Computed values

formula  case  theory  remark  ⁷¹Ga quadrupolar coupling constant C_Q [MHz]
InGaZnO4 in the amorphous state  Ga atom (bonded to 5 O at 1.84 to 2.11 Å), pristine, quenched model 2  HSE06 on r2SCAN geometries  such values missed their lab check; a learned potential made the glass  -19.2